With r2SCAN, we obtain for Mg2InAl [I4/mmm] a mean Bader charge on magnesium atoms of 1.46 e, a mean Bader charge on indium atoms of -1.68 e and a mean Bader charge on aluminum atoms of -1.25 e.
With r2SCAN, we obtain for La3HfN4 [Pmn21] a mean Bader charge on lanthanum atoms of 1.70 e, a mean Bader charge on hafnium atoms of 2.21 e and a mean Bader charge on nitrogen atoms of -1.83 e.
Calculations on LiTlHfCl6 [P-31c] with r2SCAN+rVV10 yield a mean Bader charge on lithium atoms of 0.91 e, a mean Bader charge on thallium atoms of 0.80 e, a mean Bader charge on hafnium atoms of 2.51 e and a mean Bader charge on chlorine atoms of -0.70 e.
With r2SCAN+rVV10, we obtain for 2H-TaSe2 a mean Bader charge on tantalum atoms of 1.64 e and a mean Bader charge on selenium atoms of -0.82 e.
Calculations on Cs3PrEr2Te6 [C2/m] with r2SCAN+rVV10 yield a mean Bader charge on cesium atoms of 0.75 e, a mean Bader charge on praseodymium atoms of 1.79 e, a mean Bader charge on erbium atoms of 1.81 e and a mean Bader charge on tellurium atoms of -1.28 e.
With r2SCAN, we obtain for Cu2Au13 [P-1] a mean Bader charge on copper atoms of 0.44 e and a mean Bader charge on gold atoms of -0.07 e.
With r2SCAN+rVV10, we obtain for Rb2GaBS4 [Fddd] a mean Bader charge on rubidium atoms of 0.84 e, a mean Bader charge on gallium atoms of 1.29 e, a mean Bader charge on boron atoms of 1.55 e and a mean Bader charge on sulfur atoms of -1.13 e.
With r2SCAN, we obtain for Ca5Sn2As [I4/mcm] a mean Bader charge on calcium atoms of 1.31 e, a mean Bader charge on tin atoms of -1.98 e and a mean Bader charge on arsenic atoms of -2.22 e.
Calculations on RbCuFeBr5 [P1] with r2SCAN+U+rVV10 yield a mean Bader charge on rubidium atoms of 0.86 e, a mean Bader charge on copper atoms of 0.82 e, a mean Bader charge on iron atoms of 1.23 e and a mean Bader charge on bromine atoms of -0.58 e.
Calculations on RbAgThTe3 [Cmcm] with r2SCAN+rVV10 yield a mean Bader charge on rubidium atoms of 0.80 e, a mean Bader charge on silver atoms of 0.00 e, a mean Bader charge on thorium atoms of 2.05 e and a mean Bader charge on tellurium atoms of -0.95 e.
With r2SCAN+rVV10, we obtain for Cs3AuBr [Ama2] a mean Bader charge on cesium atoms of 0.59 e, a mean Bader charge on gold atoms of -0.87 e and a mean Bader charge on bromine atoms of -0.85 e.
With r2SCAN, we obtain for Ca3Pd4Al7 [C2/m] a mean Bader charge on calcium atoms of 1.36 e, a mean Bader charge on palladium atoms of -2.57 e and a mean Bader charge on aluminum atoms of 0.88 e.
Calculations on Y2CuIn [P4/mmm] with r2SCAN yield a mean Bader charge on yttrium atoms of 1.49 e, a mean Bader charge on copper atoms of -1.58 e and a mean Bader charge on indium atoms of -1.41 e.
With r2SCAN, we obtain for Zr2ZnGa9 [P4/mmm] a mean Bader charge on zirconium atoms of 1.30 e, a mean Bader charge on zinc atoms of 0.15 e and a mean Bader charge on gallium atoms of -0.30 e.
Calculations on La12Ru6Sn [Im-3] with r2SCAN yield a mean Bader charge on lanthanum atoms of 0.93 e, a mean Bader charge on ruthenium atoms of -1.48 e and a mean Bader charge on tin atoms of -1.72 e.
With r2SCAN+rVV10, we obtain for BaGdAuSe2S [Cmcm] a mean Bader charge on barium atoms of 1.46 e, a mean Bader charge on gadolinium atoms of 1.87 e, a mean Bader charge on gold atoms of -0.16 e, a mean Bader charge on selenium atoms of -1.06 e and a mean Bader charge on sulfur atoms of -1.05 e.
Calculations on Cs6AuH4 [Cmcm] with r2SCAN+rVV10 yield a mean Bader charge on cesium atoms of 0.69 e, a mean Bader charge on gold atoms of -1.07 e and a mean Bader charge on hydrogen atoms of -0.76 e.
With r2SCAN, we obtain for Pd8Al2Sb [Imm2] a mean Bader charge on palladium atoms of -0.55 e, a mean Bader charge on aluminum atoms of 1.87 e and a mean Bader charge on antimony atoms of 0.66 e.
With r2SCAN+rVV10, we obtain for AuSn2SeS3 [R-3m] a mean Bader charge on gold atoms of 0.21 e, a mean Bader charge on tin atoms of 1.44 e, a mean Bader charge on selenium atoms of -0.71 e and a mean Bader charge on sulfur atoms of -0.79 e.
With r2SCAN, we obtain for Y4RuCu [C2/c] a mean Bader charge on yttrium atoms of 1.18 e, a mean Bader charge on ruthenium atoms of -2.44 e and a mean Bader charge on copper atoms of -2.28 e.
Calculations on Ba3Bi2O [Cmcm] with r2SCAN+rVV10 yield a mean Bader charge on barium atoms of 1.31 e, a mean Bader charge on bismuth atoms of -1.25 e and a mean Bader charge on oxygen atoms of -1.44 e.
Calculations on Y5Si3C [P63/mcm] with r2SCAN yield a mean Bader charge on yttrium atoms of 1.65 e, a mean Bader charge on silicon atoms of -2.05 e and a mean Bader charge on carbon atoms of -2.12 e.
With r2SCAN+rVV10, we obtain for ZnTe [Cmcm] a mean Bader charge on zinc atoms of 0.59 e and a mean Bader charge on tellurium atoms of -0.59 e.
Calculations on Rb4KF5 [I4/m] with r2SCAN yield a mean Bader charge on rubidium atoms of 0.88 e, a mean Bader charge on potassium atoms of 0.88 e and a mean Bader charge on fluorine atoms of -0.88 e.
With r2SCAN, we obtain for Ag3SbO4 [P4122] a mean Bader charge on silver atoms of 0.62 e, a mean Bader charge on antimony atoms of 2.98 e and a mean Bader charge on oxygen atoms of -1.21 e.
Calculations on Na2ThUN4 [P2/m] with r2SCAN yield a mean Bader charge on sodium atoms of 0.84 e, a mean Bader charge on thorium atoms of 2.36 e, a mean Bader charge on uranium atoms of 2.46 e and a mean Bader charge on nitrogen atoms of -1.63 e.
With r2SCAN, we obtain for Mn9Co7 [Pm-3m] a mean Bader charge on manganese atoms of 0.38 e and a mean Bader charge on cobalt atoms of -0.49 e.
With r2SCAN, we obtain for LaIr6Ge3Si [P-6m2] a mean Bader charge on lanthanum atoms of 1.62 e, a mean Bader charge on iridium atoms of -0.71 e, a mean Bader charge on germanium atoms of 0.39 e and a mean Bader charge on silicon atoms of 1.50 e.
With r2SCAN, we obtain for CaZr(AsO4)2 [C2/m] a mean Bader charge on calcium atoms of 1.68 e, a mean Bader charge on zirconium atoms of 2.77 e, a mean Bader charge on arsenic atoms of 2.86 e and a mean Bader charge on oxygen atoms of -1.27 e.
With r2SCAN, we obtain for CaAu6Zn6 [P6/mmm] a mean Bader charge on calcium atoms of 1.44 e, a mean Bader charge on gold atoms of -0.66 e and a mean Bader charge on zinc atoms of 0.42 e.
With r2SCAN+rVV10, we obtain for Tl3CeAc2Te6 [C2/m] a mean Bader charge on thallium atoms of 0.49 e, a mean Bader charge on cerium atoms of 1.70 e, a mean Bader charge on actinium atoms of 1.89 e and a mean Bader charge on tellurium atoms of -1.16 e.
With r2SCAN, we obtain for LiSmSn [P63mc] a mean Bader charge on lithium atoms of 0.84 e, a mean Bader charge on samarium atoms of 1.40 e and a mean Bader charge on tin atoms of -2.24 e.